{"formula": "gaseous OsF6", "case": "name: osmium hexafluoride", "xc": "ωB97M-V//ωB97X-D3(BJ)", "spin multiplicity of the ground state": 3}
{"formula": "gaseous Fe(CO)3", "case": "name: tricarbonyliron", "xc": "ωB97M-V//ωB97X-D3(BJ)", "spin multiplicity of the ground state": 3}
{"formula": "gaseous AlH(NHtBu)⁺", "case": "cation of: (tert-butylamido)hydridoaluminium", "xc": "ωB97M-V//ωB97X-D3(BJ)", "spin multiplicity of the ground state": 1}
{"formula": "gaseous Hf(NEtMe)⁺", "case": "cation of: (ethylmethylamido)hafnium", "xc": "ωB97M-V//ωB97X-D3(BJ)", "spin multiplicity of the ground state": 1}
{"formula": "gaseous YCl2", "xc": "ωB97M-V//ωB97X-D3(BJ)", "ground-state spin multiplicity": 2}
{"formula": "gaseous TiMe2", "case": "name: dimethyltitanium", "xc": "ωB97M-V//ωB97X-D3(BJ)", "spin multiplicity of the ground state": 3}
{"formula": "gaseous CI", "xc": "ωB97M-V//PBE0-D3(BJ)", "ground-state spin multiplicity": 2}
{"formula": "gaseous CoOI2", "case": "name: diiodooxocobalt", "xc": "ωB97M-V//ωB97X-D3(BJ)", "remark": "a ground state's spin is unsure", "spin multiplicity of the ground state": 6}
{"formula": "gaseous SiH", "xc": "ωB97M-V//PBE0-D3(BJ)", "ground-state spin multiplicity": 2}
{"formula": "gaseous Mo(OH)Cl4", "xc": "ωB97M-V//ωB97X-D3(BJ)", "ground-state spin multiplicity": 2}
{"formula": "gaseous OsMe2⁻", "case": "anion of: dimethylosmium", "xc": "ωB97M-V//ωB97X-D3(BJ)", "spin multiplicity of the ground state": 4}
{"formula": "gaseous WSF", "case": "name: fluorosulfidotungsten", "xc": "ωB97M-V//ωB97X-D3(BJ)", "spin multiplicity of the ground state": 4}
{"formula": "gaseous Rh(acac)(chd)⁺", "case": "cation of: (acetylacetonato)(1,3-cyclohexadiene)rhodium", "xc": "ωB97M-V//ωB97X-D3(BJ)", "spin multiplicity of the ground state": 2}
{"formula": "gaseous PtOF2", "case": "name: difluorooxoplatinum", "xc": "ωB97M-V//ωB97X-D3(BJ)", "spin multiplicity of the ground state": 3}
{"formula": "gaseous MoCl(PMe3)⁺", "case": "cation of: chloro(trimethylphosphine)molybdenum", "xc": "ωB97M-V//ωB97X-D3(BJ)", "spin multiplicity of the ground state": 5}
{"formula": "gaseous Mo(NtBu)Br2⁻", "case": "anion of: dibromo(tert-butylimido)molybdenum", "xc": "ωB97M-V//ωB97X-D3(BJ)", "remark": "a ground state's spin is unsure", "spin multiplicity of the ground state": 4}
{"formula": "gaseous VO(NH2)", "case": "name: amidooxovanadium", "xc": "ωB97M-V//ωB97X-D3(BJ)", "spin multiplicity of the ground state": 3}
{"formula": "gaseous MoOCl(OEt)", "case": "name: chloro(ethoxo)oxomolybdenum", "xc": "ωB97M-V//ωB97X-D3(BJ)", "spin multiplicity of the ground state": 3}
{"formula": "gaseous Sn(thd)2", "case": "thd: 2,2,6,6-tetramethyl-3,5-heptanedionato", "xc": "ωB97M-V//PBE0-D3(BJ)", "ground-state spin multiplicity": 1}
{"formula": "gaseous Co(MeCp)(CO)2⁺", "case": "cation of: dicarbonyl(methylcyclopentadienyl)cobalt", "xc": "ωB97M-V//ωB97X-D3(BJ)", "spin multiplicity of the ground state": 2}
{"formula": "gaseous Mo(CO)4(NH3)⁻", "case": "anion of: amminetetracarbonylmolybdenum", "xc": "ωB97M-V//ωB97X-D3(BJ)", "spin multiplicity of the ground state": 2}
{"formula": "gaseous Ni(tmeda)ClI", "case": "tmeda: tetramethylethylenediamine", "xc": "ωB97M-V//ωB97X-D3(BJ)", "ground-state spin multiplicity": 3}
{"formula": "gaseous WF2", "case": "name: tungsten difluoride", "xc": "ωB97M-V//ωB97X-D3(BJ)", "remark": "a ground state's spin is unsure", "spin multiplicity of the ground state": 3}
{"formula": "gaseous RhBr(CO)", "case": "name: bromo(carbonyl)rhodium", "xc": "ωB97M-V//ωB97X-D3(BJ)", "spin multiplicity of the ground state": 3}
{"formula": "gaseous Pt(dmae)2", "case": "dmae: 2-dimethylaminoethoxo", "xc": "ωB97M-V//PBE0-D3(BJ)", "ground-state spin multiplicity": 1}
{"formula": "gaseous Mo(allyl)", "case": "name: (allyl)molybdenum", "xc": "ωB97M-V//ωB97X-D3(BJ)", "spin multiplicity of the ground state": 4}
{"formula": "gaseous AlH(tBu)⁻", "case": "anion of: (tert-butyl)hydridoaluminium", "xc": "ωB97M-V//ωB97X-D3(BJ)", "spin multiplicity of the ground state": 1}
{"formula": "gaseous NiI(NH2)⁺", "case": "rearranged, cation of: amidoiodonickel", "xc": "ωB97M-V//ωB97X-D3(BJ)", "remark": "a ground state's spin is unsure", "spin multiplicity of the ground state": 2}
{"formula": "gaseous Ge(OH)⁻", "case": "anion of: hydroxogermanium", "xc": "ωB97M-V//ωB97X-D3(BJ)", "spin multiplicity of the ground state": 3}
{"formula": "gaseous Mo(NtBu)(NH2)2⁻", "case": "anion of: diamido(tert-butylimido)molybdenum", "xc": "ωB97M-V//ωB97X-D3(BJ)", "spin multiplicity of the ground state": 2}
{"formula": "gaseous VI", "case": "name: vanadium monoiodide", "xc": "ωB97M-V//ωB97X-D3(BJ)", "spin multiplicity of the ground state": 5}
{"formula": "gaseous MoCp(CO)(NO)", "xc": "ωB97M-V//ωB97X-V", "ground-state spin multiplicity": 1}